Relaxed structures from a DFT study of interstitial N in GaAs (F-43m)

They can include metastable forms, forms that only their symmetry keeps from distorting, and reference structures, such as a clean host or a free molecule. Many lattices were held, and may come from another functional. Learned potentials proposed many of the starting structures, and made any amorphous part.

A supercell with the defect (32 As, 32 Ga and 1 N atoms, charge +1), relaxed in r2SCAN:
65
Lattice="0 0 -11.3358 11.3362 0 0 0 -11.3362 0" pbc="T T T"
Ga 2.805 -2.842 -11.324
Ga 8.542 -2.84 -11.312
Ga 5.634 -0.01 -11.308
As 7.076 -9.892 -9.986
As 1.43 -9.905 -9.932
As 4.241 -7.06 -9.944
As 9.92 -7.084 -9.92
As 1.38 -4.187 -9.856
As 7.096 -4.244 -9.925
As 4.223 -1.429 -9.911
As 9.935 -1.379 -9.899
Ga 8.415 -11.334 -8.569
Ga 5.719 -8.441 -8.562
Ga 2.915 -11.24 -8.528
Ga 0.036 -8.48 -8.524
Ga 2.827 -5.647 -8.525
Ga 8.533 -5.624 -8.51
Ga 5.659 -2.842 -8.518
Ga 0.011 -2.681 -8.373
As 9.759 -9.81 -7.194
As 4.359 -9.868 -7.135
As 1.429 -7.072 -7.099
As 7.077 -7.017 -7.112
As 4.27 -4.277 -7.103
As 9.933 -4.208 -7.06
As 7.058 -1.422 -7.103
As 1.686 -1.263 -6.902
Ga 2.914 -8.475 -5.762
Ga 8.415 -8.435 -5.67
Ga 0.011 -5.66 -5.68
Ga 5.634 -5.696 -5.658
Ga 8.368 -2.923 -5.683
Ga 5.673 0.001 -5.669
Ga 2.949 -2.898 -5.607
Ga 10.584 -0.033 -5.635
N 1.076 -0.272 -5.396
As 1.685 -10.103 -4.405
As 9.935 -7.106 -4.289
As 1.424 -4.246 -4.26
As 7.059 -9.902 -4.247
As 4.223 -7.093 -4.239
As 7.046 -4.332 -4.219
As 4.337 -1.455 -4.214
As 9.643 -1.559 -4.109
Ga 0.011 -8.631 -2.987
Ga 0.026 -2.815 -2.853
Ga 5.659 -8.487 -2.827
Ga 2.805 -5.68 -2.825
Ga 8.542 -5.693 -2.828
Ga 5.691 -2.885 -2.783
Ga 2.95 -0.062 -2.77
Ga 8.368 -11.321 -2.745
As 9.933 -9.944 -1.459
As 1.38 -7.148 -1.481
As 4.269 -9.902 -1.391
As 7.096 -7.08 -1.425
As 4.22 -4.27 -1.398
As 9.943 -4.243 -1.425
As 1.424 -1.408 -1.422
As 7.046 -1.449 -1.336
Ga 0.011 -11.323 -0.008
Ga 2.827 -8.479 -0.021
Ga 8.533 -8.494 -0.042
Ga 0 -5.668 0
Ga 5.679 -5.66 -0.009

A supercell with the defect (32 As, 32 Ga and 1 N atoms, charge +1), relaxed in HSE06:
65
Lattice="0 0 -11.3358 11.3362 0 0 0 -11.3362 0" pbc="T T T"
Ga 2.805 -2.844 -11.324
Ga 8.545 -2.841 -11.308
Ga 5.63 -0.007 -11.311
As 7.074 -9.892 -9.99
As 1.428 -9.907 -9.929
As 4.24 -7.061 -9.943
As 9.921 -7.084 -9.92
As 1.379 -4.186 -9.855
As 7.098 -4.246 -9.924
As 4.226 -1.43 -9.913
As 9.937 -1.382 -9.893
Ga 5.719 -8.444 -8.561
Ga 8.408 0 -8.572
Ga 2.919 -11.243 -8.53
Ga 0.033 -8.483 -8.521
Ga 2.825 -5.648 -8.524
Ga 8.537 -5.626 -8.508
Ga 5.662 -2.842 -8.517
Ga 0.013 -2.681 -8.363
As 9.741 -9.802 -7.201
As 4.361 -9.87 -7.135
As 1.428 -7.075 -7.098
As 7.073 -7.014 -7.113
As 4.266 -4.273 -7.104
As 9.935 -4.211 -7.055
As 7.06 -1.424 -7.1
As 1.688 -1.254 -6.896
Ga 2.919 -8.474 -5.762
Ga 8.408 -8.431 -5.668
Ga 0.012 -5.665 -5.675
Ga 5.631 -5.692 -5.66
Ga 8.368 -2.926 -5.679
Ga 5.674 -0.001 -5.667
Ga 2.949 -2.896 -5.605
Ga 10.576 -0.024 -5.642
N 1.064 -0.222 -5.445
As 1.689 -10.109 -4.414
As 9.937 -7.111 -4.286
As 1.425 -4.247 -4.259
As 7.06 -9.904 -4.245
As 4.226 -7.091 -4.238
As 7.046 -4.335 -4.218
As 4.34 -1.456 -4.212
As 9.645 -1.558 -4.11
Ga 0.013 -8.641 -2.988
Ga 0.028 -2.815 -2.854
Ga 5.662 -8.487 -2.826
Ga 2.806 -5.68 -2.824
Ga 8.545 -5.695 -2.827
Ga 5.694 -2.887 -2.781
Ga 2.95 -0.062 -2.772
Ga 8.368 -11.325 -2.741
As 9.935 -9.949 -1.457
As 1.379 -7.15 -1.483
As 4.266 -9.899 -1.394
As 7.098 -7.081 -1.423
As 4.221 -4.271 -1.397
As 9.944 -4.241 -1.426
As 1.425 -1.409 -1.422
As 7.046 -1.45 -1.332
Ga 0.012 -11.329 -0.004
Ga 2.825 -8.48 -0.019
Ga 8.537 -8.496 -0.042
Ga 0 -5.667 -0.001
Ga 5.679 -5.663 -0.006

A supercell with the defect (32 As, 32 Ga and 1 N atoms, charge +1), relaxed in PBEsol:
65
Lattice="0 0 -11.3358 11.3362 0 0 0 -11.3362 0" pbc="T T T"
Ga 2.803 -2.846 -11.322
Ga 8.547 -2.84 -11.313
Ga 5.629 -0.009 -11.306
As 7.076 -9.89 -9.991
As 1.429 -9.904 -9.936
As 4.24 -7.059 -9.945
As 9.919 -7.084 -9.92
As 1.373 -4.184 -9.854
As 7.098 -4.244 -9.928
As 4.22 -1.431 -9.91
As 9.935 -1.38 -9.896
Ga 8.414 -11.333 -8.57
Ga 5.723 -8.44 -8.564
Ga 2.912 -11.239 -8.529
Ga 0.039 -8.479 -8.525
Ga 2.826 -5.645 -8.529
Ga 8.537 -5.622 -8.509
Ga 5.666 -2.838 -8.52
Ga 0.017 -2.67 -8.363
As 9.756 -9.803 -7.2
As 4.361 -9.866 -7.138
As 1.429 -7.068 -7.101
As 7.076 -7.013 -7.115
As 4.272 -4.275 -7.111
As 9.935 -4.205 -7.06
As 7.059 -1.418 -7.101
As 1.688 -1.267 -6.9
Ga 2.912 -8.475 -5.766
Ga 8.414 -8.434 -5.671
Ga 0.007 -5.663 -5.68
Ga 5.629 -5.697 -5.658
Ga 8.365 -2.926 -5.684
Ga 5.669 0.001 -5.669
Ga 2.953 -2.906 -5.606
Ga 10.582 -0.032 -5.633
N 1.07 -0.293 -5.376
As 1.689 -10.106 -4.401
As 7.059 -9.904 -4.25
As 9.934 -7.107 -4.287
As 1.426 -4.252 -4.261
As 4.219 -7.094 -4.238
As 7.042 -4.334 -4.217
As 4.333 -1.454 -4.214
As 9.637 -1.568 -4.099
Ga 0.017 -8.642 -2.999
Ga 0.037 -2.811 -2.857
Ga 5.665 -8.485 -2.831
Ga 2.803 -5.682 -2.822
Ga 8.547 -5.69 -2.828
Ga 5.69 -2.885 -2.782
Ga 2.953 -0.061 -2.761
Ga 8.365 -11.319 -2.741
As 9.935 -9.944 -1.463
As 1.373 -7.15 -1.485
As 4.271 -9.894 -1.392
As 7.097 -7.078 -1.426
As 4.219 -4.271 -1.397
As 9.948 -4.238 -1.43
As 1.426 -1.407 -1.416
As 7.042 -1.45 -1.333
Ga 0.007 -11.324 -0.006
Ga 2.825 -8.474 -0.023
Ga 8.537 -8.494 -0.046
Ga 5.68 -5.661 -0.009
Ga 11.335 -5.668 0

A supercell with the defect (32 As, 32 Ga and 1 N atoms, charge +1), relaxed in RPBE:
65
Lattice="0 0 -11.3358 11.3362 0 0 0 -11.3362 0" pbc="T T T"
Ga 2.796 -2.846 -11.324
Ga 8.554 -2.842 -11.315
Ga 5.623 -0.012 -11.294
As 7.081 -9.888 -9.992
As 1.428 -9.902 -9.944
As 4.238 -7.057 -9.947
As 9.919 -7.085 -9.919
As 1.365 -4.179 -9.853
As 7.1 -4.243 -9.932
As 4.21 -1.434 -9.903
As 9.938 -1.384 -9.893
Ga 8.421 -11.329 -8.569
Ga 5.727 -8.434 -8.57
Ga 2.907 -11.228 -8.53
Ga 0.047 -8.476 -8.529
Ga 2.825 -5.638 -8.535
Ga 8.541 -5.617 -8.511
Ga 5.67 -2.836 -8.523
Ga 0.023 -2.661 -8.354
As 9.775 -9.804 -7.199
As 4.366 -9.863 -7.141
As 1.428 -7.06 -7.103
As 7.08 -7.01 -7.116
As 4.281 -4.28 -7.114
As 9.938 -4.201 -7.06
As 7.062 -1.414 -7.103
As 1.681 -1.268 -6.907
Ga 2.907 -8.474 -5.776
Ga 8.42 -8.434 -5.676
Ga 0.003 -5.662 -5.678
Ga 5.623 -5.708 -5.655
Ga 8.355 -2.934 -5.688
Ga 5.667 0 -5.668
Ga 2.958 -2.907 -5.616
Ga 10.57 -0.044 -5.621
N 1.068 -0.337 -5.331
As 1.681 -10.098 -4.4
As 7.062 -9.902 -4.255
As 9.938 -7.11 -4.284
As 1.427 -4.249 -4.268
As 4.21 -7.101 -4.234
As 7.039 -4.344 -4.215
As 4.334 -1.455 -4.213
As 9.618 -1.581 -4.085
Ga 0.022 -8.651 -3.007
Ga 0.043 -2.803 -2.865
Ga 5.669 -8.483 -2.833
Ga 2.796 -5.68 -2.822
Ga 8.554 -5.688 -2.826
Ga 5.691 -2.886 -2.781
Ga 2.958 -0.052 -2.761
Ga 8.354 -11.315 -2.733
As 9.938 -9.944 -1.466
As 1.365 -7.151 -1.489
As 4.28 -9.89 -1.388
As 7.099 -7.073 -1.427
As 4.213 -4.27 -1.398
As 9.957 -4.235 -1.433
As 1.427 -1.4 -1.42
As 7.038 -1.452 -1.322
Ga 8.54 -8.492 -0.051
Ga 0.003 -11.326 -0.007
Ga 2.825 -8.469 -0.03
Ga 0.001 -5.669 0
Ga 5.678 -5.659 -0.01
